Calculated properties

r2SCAN+rVV10 predicts that a rearranged OH-bearing amorphous SiO2 slab with 1.4 Cl atoms per nm² in place of OH (1.45 nm² cell) (remark: from a provisional projection; one patch of a glass that a learned potential made) has a baseline mean ICOHP per surviving Si–O back bond, prior to modification, surface Si that goes on to bond 1 added Cl of -8.81 eV and a ⟨ICOHP⟩ of intact Si–O backbonds, after modification, surface Si with 1 added Cl of -8.72 eV.
ωB97M-V/SMD//B3LYP-D4 gives the aqueous cleavage of the Si-O bond of Si(OSiH3)(OH)2-OSiH3 (a cluster model of SiO2) by HF (1 further explicit water, etchant at 1 mol/L, associative path) (remark: this method missed its lab check) a ΔE_elec of the reactant complex vs. separated reactants of -24.7 kJ mol⁻¹, a relative electronic energy of TS1 (Si–F formation and 2 H transfers, separated reactants taken as zero) of 18.7 kJ mol⁻¹, an electronic energy ΔE of the first intermediate (an adduct) with the separated reactants as zero of -34.4 kJ mol⁻¹, a ΔE(TS2, 2 H transfers) relative to separated reactants of 5.5 kJ mol⁻¹, an electronic energy change on forming the second intermediate (an adduct) from the isolated reactants of -20.0 kJ mol⁻¹ and a third-step (Si–O bond scission) transition-state electronic energy relative to the reactants at infinite separation of -16.7 kJ mol⁻¹.
HSE06 hybrid DFT predicts that a vacancy of N in wurtzite AlN in P63mc (net spin 0 μB at charge +1 and 1 μB at charge 0) (remark: such values missed their lab check) has an emission bandwidth at 0 K for hole capture by a center of charge 0 of 0.56 eV.
HSE06 hybrid DFT predicts that a C–O defect pair (C(N)–O(i)) in β-Si3N4 in P6_3/m, hexagonal (charge 0, spin 1/2, on the N site with 3 Si at a mean 1.74 Å, about Cs symmetry, nucleus: Si with 4 N at 1.73 to 1.74 Å, 4.81 Å from the atom with the most spin, mean of 2 alike) (remark: the isotropic part lacks core polarization) has a smallest-magnitude principal value of the ²⁹Si hyperfine tensor of -4.46 MHz, a ²⁹Si principal hyperfine coupling constant (intermediate in magnitude) of -4.56 MHz and a largest-magnitude principal value of the ²⁹Si hyperfine tensor of -6.28 MHz.
DFT (PBEsol) gives rock salt Al0.67Sc0.33N with B on 2.08% of the cation sites (stress-free, one quasi-random Al31Sc16BN48 cell) (remark: the same calculation in r2SCAN+rVV10 missed its lab check) a total energy relative to the wurtzite structure of 38.8 meV per formula unit.
r2SCAN+rVV10 predicts that polar orthorhombic Hf0.5Zr0.5O2 (space group 29) with cation-site Y at 6.25% and compensating O vacancies on 1.56% of the O sublattice ((111) film at -2% biaxial strain, one quasi-random Hf15Zr15Y2O63 cell) has a crystal volume per cation-sublattice site of 33.14 Å³, a ⟨δ_polar⟩ of the anions from fluorite sites of 0.279 Å and a mean biaxial stress (tension positive) of -7.9 GPa.
B3LYP-D4/C-PCM gives the second transition state for cleavage of the In–P bond in the InP cluster model In(OH)2(H2O)-PH2 by OH⁻ in water (3 further explicit waters, etchant at 1 mol/L, hydrolysis; at this point: H transfer) an In–P distance to the leaving group of 4.114 Å and an abs(ν_imag) of 1148 cm-1.
rev-vdW-DF2 gives the F-transfer step from adsorbed AlH2F to the Mo(110) surface, AlH2F* → AlH2* + F* an Al-F bond length in the transition state (breaking bond) of 2.92 Å, an imaginary frequency of the transition state (magnitude, rigid slab) of 70 cm-1, a net QTAIM charge on the adsorbate in the transition state of -0.57 e and a ZPE difference between transition state and initial state of -0.03 eV.
r2SCAN+rVV10 on rescaled rev-vdW-DF2 geometries predicts that atomic P on the ferromagnetic Co(0001) surface (2.1 P atoms/nm², most stable site) (remark: the same calculation in rev-vdW-DF2 missed its lab check on pure metals) has an E_ads(P) vs. PH3(g) − 3/2 H2(g) (exothermic if < 0) of -1.18 eV.
r2SCAN-D4//ωB97X-D3(BJ) predicts that the gas-phase dissociative ionization e⁻ + C2F5COF → CF2CFO + CF3⁺ + 2 e⁻ (parent molecule: pentafluoropropionyl fluoride) has a 0 K thermochemical threshold energy of 12.28 eV.
harmonic transition-state theory on r2SCAN+rVV10//rev-vdW-DF2 predicts that the reaction Al(CH3CH(CH2)CH3)(acac)* → Al(CH3CH(CH2)CH3)* + acac* on Al-terminated RuAl(100) (acac: acetylacetonate) (remark: the same calculation in rev-vdW-DF2 missed its lab check on barriers; DFT didn't follow the whole path) has a 200 °C forward rate constant, log10(k/s⁻¹) of -11.8, a 300 °C forward rate constant, log10(k/s⁻¹) of -7.1, a 400 °C forward rate constant, log10(k/s⁻¹) of -3.8 and a log10(k_rev/s⁻¹) at 300 °C, per site at unit coverages of 12.9.
RPBE + harmonic transition-state theory on rescaled rev-vdW-DF2 geometries and vibrations gives indiffusion of atomic hydrogen at the aluminum/rhodium-terminated RhAl(110) surface (1.3 H atoms/nm², from its most stable site up to 2.15 Å deep to that 2.15 to 4.3 Å deep, no tunneling) (remark: not checked against measurements) a log₁₀ k (T = 200 °C, k in s⁻¹) of 7.1, a log₁₀ k (T = 300 °C, k in s⁻¹) of 8.1 and a log₁₀ k (T = 400 °C, k in s⁻¹) of 8.9.
r2SCAN+rVV10//rev-vdW-DF2 gives the reaction Ta(Cp)* → Ta* + (Cp)* on Al-terminated Al3Ta(110) (remark: this method puts whole depositions too far uphill) a surface reaction energy ΔE, each adsorbate in its own cell of 2.49 eV.
HSE06 + transition-state theory with a kT/h prefactor gives an N vacancy near the Si3N4/polar-GaN interfaces (0.8 Å into the GaN from interface 2, the N face, (000-1), of GaN against Si3N4, total charge +1, reaction: the N vacancy + H2 → 2 H on its cations) (remark: one path at one site in one model; the H2 is bound to the site; not checked against measurements) a common logarithm of the zero-point-corrected back-reaction rate in s⁻¹ at 125 °C of -3.5 and a common logarithm of the zero-point-corrected back-reaction rate in s⁻¹ at 400 °C of 3.4.
r2SCAN-D4//ωB97X-D3(BJ) predicts that the gas-phase dissociative ionization e⁻ + GaF3(OMe2) → GaF2(OMe2) + F⁺ + 2 e⁻ (remark: not checked against measurements) has a 0 K thermochemical threshold energy of 23.02 eV.
r2SCAN meta-GGA gives an O atom (bonded to 2 Ga and 1 Zn; 3.44 Å from the defect) at interstitial H (charge +1; as a hydroxyl; nearest metals Zn at 2.3 Å, In at 2.7 Å, In at 2.7 Å, In at 2.8 Å and Zn at 3.0 Å) in amorphous InGaZnO4 (cooled at 3 K/ps) (remark: such values missed their lab check; a learned potential made the glass) a C_Q(¹⁷O) of 4.98 MHz and a quadrupole asymmetry parameter η of 0.68.
PW6B95-D3(BJ)//ωB97X-D3(BJ) gives the gas-phase addition pathway from MoO2F2 + HCHO to Mo(HCOO)(OH)F2 (remark: not checked against measurements) an enthalpy of the transition state at 298 K relative to the separated reactants for step 1 of 2 on the triplet pathway of 252.3 kJ mol⁻¹.
ωB97M-V//ωB97X-D3(BJ) predicts that the gas-phase dissociative electron attachment e⁻ + cyclohexene → C6H9⁻ (SMILES [CH]1C=CCCC1) + H (remark: not checked against measurements) has a 0 K thermochemical threshold energy of 3.33 eV.
HSE06 on r2SCAN geometries gives Ge-substituted InAs (F-43m, As-site dopant fraction 6.25%, dopant concentration 1.1×10²¹ cm⁻³) (periodic array of neutral dopants, at the undoped r2SCAN+rVV10 lattice, no spin-orbit coupling) (remark: not checked against measurements) a ratio of doped to pristine band group velocity at the Fermi level, with supercell folding corrected for of 1.05, a Fermi-surface spectral weight of the unfolded band of 76 %, a Ge-projected weight of the band at EF of 13 % and a fraction of the band on the replaced host atom prior to doping, at the Fermi surface of 4.6 %.
PBEsol on rescaled r2SCAN geometries predicts that C migration by the interstitial mechanism in Ti2N in P42/mnm (at rest C takes a site of N and pushes that atom out) (remark: not checked against measurements; the lowest interstitial has a host atom off its site, which may take a high barrier to reach; in the undisturbed crystal it would dissolve less, bind to vacancies much more strongly and perhaps move faster; reaching this path from the most stable site may cost more) has a classical migration barrier in the [001] direction (no zero-point correction) of 0.85 eV and a diffusion barrier along [001] with r2SCAN zero-point correction of 0.82 eV.
r2SCAN+rVV10 gives monoclinic HfO2 (P21/c) alloyed with Ce at 6.25% of the metal sites (clamped to the polar phase's (001) plane at 0% biaxial strain, in its own lowest orientation, one quasi-random Hf30Ce2O64 cell) a mean Born effective charge on Ce atoms of 5.47 e, a mean Born effective charge on Hf atoms of 5.17 e and a mean Born effective charge on O atoms of -2.59 e.
r2SCAN+rVV10//rev-vdW-DF2 gives CH3CH(CH3)NCH2* → CH3CH(CH3)NCH* + H* on Al/Ni-terminated NiAl(110) (remark: the same calculation in rev-vdW-DF2 missed its lab check) a forward activation barrier from the adsorbed reactant of 0.24 eV and a transition-state energy referenced to the vapor-phase reactant of -1.16 eV.
r2SCAN-D4//ωB97X-D3(BJ) gives the vapor-phase elimination of atomic Br from PO2Br to give PO2 (remark: not checked against measurements) a ΔE_diss(0 K) of 2.84 eV.
r2SCAN ΔSCF on r2SCAN+rVV10 geometries predicts that a C atom (bonded to 2 H and 2 C) of intact adsorbed (2,4-dimethylpentadienyl)(ethylcyclopentadienyl)ruthenium on clean (0001) surface of ruthenium (coverage 0.99 per nm²) (remark: not checked against measurements; partly dissociated, with a bond stretched by over 18%) has an initial-state part of the C 1s shift (relative to C bonded to 2 H and 2 C in gaseous Ru(EtCp)(dmpd), after adding the adsorbate-free surface's work function) of 1.67 eV.
transition-state theory on rev-vdW-DF2//r2SCAN+rVV10 gives the reaction Si2H6(g) → Si2H5* + H* (dissociative adsorption) at the two atoms of one dimer (bare Si and bare Si) on bare Si(001)-2×1 in a supercell containing four dimers (1.18 nm² cell) (remark: r2SCAN+rVV10 missed its lab check on barriers) a log10 of the reaction rate per free site in s⁻¹ from the gas at 1 Torr and 400 °C of 3.4, a log10 of the reaction rate per free site in s⁻¹ from the gas at 1 Torr and 600 °C of 2.9, a log10 of the reaction rate per free site in s⁻¹ from the gas at 1 Torr and 800 °C of 2.7, a log10 of the reaction rate per free site in s⁻¹ from the gas at 1 Torr and 1000 °C of 2.5, a log10 of the rate constant in s⁻¹ from the adsorbed state at 400 °C of 10.9 and a log10 of the rate constant in s⁻¹ from the adsorbed state at 600 °C of 11.2.
ωB97M-V//ωB97X-D3(BJ) gives the fragmentation pathway [SnCl3(NH2)]⁺ → SnCl2(NH2) + [Cl]⁺ (gas phase) (remark: not checked against measurements) a reaction energy for dissociation at 0 K of 6.89 eV.
RPBE-D3//r2SCAN+rVV10 predicts that CH4 on clean α-MoO3(010) (coverage 0.77 per nm², intact) has an energy of adsorption, negative when adsorption is favorable of -0.11 eV.
HSE06 hybrid DFT predicts that Cl interstitial in amorphous In-Ga-Zn-O (In:Ga:Zn = 2:2:1) (at a site where it rests at charge -1 as a chloride ion, with Cl bonded to In at 2.59 Å, In at 2.74 Å, Fermi level at the conduction band minimum, against ½Cl2) (remark: a learned potential made the glass; not checked against measurements; one site in one model) has a ΔEf (charge -1) of -1.43 eV.
DFT-LDA gives La-doped wurtzite AlN with La on 8.33% of cation sites ((0001) film at -3% biaxial strain, one quasi-random Al44La4N48 cell) (remark: not checked against measurements) a clamped static relative permittivity perpendicular to the c axis of 9.59 and a static relative permittivity εr along c at constant strain of 11.49.
B3LYP-D4/C-PCM predicts that the second transition state in the aqueous cleavage of the Y-O bond of YF2(H2O)-OY(OH)2(H2O) (a cluster model of Y2O3) by HF with H3O⁺ (3 further explicit waters, etchant at 1 mol/L, its parts already together, a path on which the metal first binds the new group; at this point: Y-O breaks) has an Y–O distance to the leaving group of 3.192 Å and an abs(ν_imag) of 92 cm-1.
PBEsol on HSE06 geometries gives Fe at an interstitial site in wurtzite GaN in P6_3mc, hexagonal (charge +1, spin 3/2, about C3v symmetry, nucleus: Ga with 4 N at 1.94 to 1.97 Å, 4.06 Å from the atom with the most spin, mean of 3 alike) a ⁶⁹Ga quadrupole coupling constant of 7.40 MHz and a net spin within the atom's Voronoi cell of 0.007 electrons.
r2SCAN meta-GGA gives a missing oxygen atom near the interface of o-Hf0.5Zr0.5O2(100) on a-SiO2 (1.8 Å into the orthorhombic Hf0.5Zr0.5O2 from interface 1, at a site bonded to 2 Hf + 1 Zr) (remark: one site in one model; the defect moves or rebonds away from this site; the same calculation in HSE06 missed its lab check) an ε(+2/0) − E_VBM (orthorhombic Hf0.5Zr0.5O2) of 4.20 eV.